{"formula": "C4O2S4", "sg": "P21/c, #14", "case": "at 1.5 GPa", "xc": "HSE06+D3", "average electron effective mass [m_0]": 2.06}
{"formula": "CsBe2I5", "sg": "C2, #5", "xc": "r²SCAN", "unit cell dimension a [Å]": 12.17, "lattice parameter b [Å]": 6.202, "length of lattice vector c [Å]": 8.348, "density [g/cm^3]": 4.188, "mean nearest-neighbour distance [Å]": 2.595, "cell angle beta (conventional cell) [°]": 98.56}
{"formula": "Be2Ge2P3Bi", "sg": "C2, #5", "xc": "HSE12s", "computed band gap [eV]": 0.77}
{"formula": "Al2B5N4P3", "sg": "Imm2, #44", "xc": "r²SCAN", "enthalpy of formation [eV/atom]": -0.40}